RuCl2(CO) adsorbed on Ru(0001) precovered with 5.9 N per nm², 1.02 nm² cell; rev-vdW-DF2 (remark: this method missed its lab check on clean surfaces; the layer rearranges into a higher form than its reference, and a lower one may exist; an adsorbed state may be short-lived); change in adsorption energy from the clean surface (positive if weaker) 1.06 eV
N2H4 adsorbed on Ir(111) precovered with 1.9 (MeCp) per nm², 1.61 nm² cell; rev-vdW-DF2 (remark: this method missed its lab check on clean surfaces; the clean surface's cell may differ in width); change in adsorption energy from the clean surface (positive if weaker) 0.48 eV
MoOF4 adsorbed on Mo(110) precovered with 10.7 H per nm², 1.12 nm² cell; r²SCAN+rVV10//rev-vdW-DF2 (remark: the same calculation in rev-vdW-DF2 missed its lab check on clean surfaces; it may split as it lands); change in adsorption energy from the clean surface (positive if weaker) 0.71 eV
SiF on Si-terminated C54 TiSi2(111) with 8.8 preadsorbed Si atoms per nm², slab area 1.36 × 10⁻¹⁴ cm² per cell; optB88-vdW//rev-vdW-DF2 (remark: the same calculation in rev-vdW-DF2 missed its lab check on clean surfaces; an adsorbed state may be short-lived); change in adsorption energy from the clean surface (positive if weaker) 0.33 eV
Sc(CH3NC(CH3)NCH2) adsorbed on Al/Sc-terminated Al3Sc(111) precovered with 12.1 N per nm², 1.16 nm² cell; r²SCAN+rVV10//rev-vdW-DF2 (remark: the same calculation in rev-vdW-DF2 missed its lab check on clean surfaces; the surface itself rearranges; the layer rearranges into a lower form than its reference; the layer has a lower arrangement that the search missed; may include a further rebuilding of the surface; it binds differently on the clean surface); change in adsorption energy from the clean surface (positive if weaker) -3.01 eV
atomic H adsorbed on Ni/Si-terminated NiSi(111) precovered with 1.3 (Cp) per nm², 1.54 nm² cell; RPBE//rev-vdW-DF2 (remark: the same calculation in rev-vdW-DF2 missed its lab check on clean surfaces; the clean surface's cell may differ in width); change in adsorption energy from the clean surface (positive if weaker) -0.09 eV
AlH3(N(CH3)3) adsorbed on Al-terminated θ-CuAl2(001) precovered with 8.2 Cl per nm², slab area 1.46 × 10⁻¹⁴ cm² per cell; RPBE//rev-vdW-DF2 (remark: the same calculation in rev-vdW-DF2 missed its lab check on clean surfaces; the surface itself rearranges; it binds differently on the clean surface); change in adsorption energy from the clean surface (positive if weaker) 0.41 eV
H2 adsorbed on Rh(211) precovered with 2.2 (Cp) per nm², 1.78 nm² cell; RPBE//rev-vdW-DF2 (remark: the same calculation in rev-vdW-DF2 missed its lab check on clean surfaces; the layer rearranges into a higher form than its reference, and a lower one may exist; it may split as it lands; the clean surface's cell may differ in width); change in adsorption energy from the clean surface (positive if weaker) 0.38 eV